Computed values

Formula & Space group & Method & Remark & Formation energy [eV/atom] \\
\hline
Ta₃WSi₂C₆ & No. 156 & r2SCAN meta-GGA & - & 0.04 \\
Ca₂MgO₃ & No. 164 & DFT-LDA & doubtful: it includes the strain energy of another functional's geometry & -3.16 \\
ordered Cd₀.₂Zn₀.₈O & No. 139 & SCAN+rVV10 & doubtful: it includes the strain energy of another functional's geometry & -1.46 \\
TaTi₂Cr₄Mo & No. 47 & LAK & doubtful: it includes the strain energy of another functional's geometry & 0.46 \\
Co₂Pt₂Ni₃Al₇ & No. 123 & DFT-LDA & doubtful: it includes the strain energy of another functional's geometry & -0.76 \\
Ti₂TaVN₂ & No. 99 & DFT (PBEsol) & - & -1.27 \\
Cd₂HgSe₃ & No. 44 & MS2 & doubtful: it includes the strain energy of another functional's geometry & -0.45 \\
WCo₄ & No. 87 & HSE06 hybrid DFT & doubtful: it includes the strain energy of another functional's geometry & 0.20 \\